CuKO in I4/mmm, #139 by r²SCAN+U+rVV10 -> magnetization M 0.0 μB per atom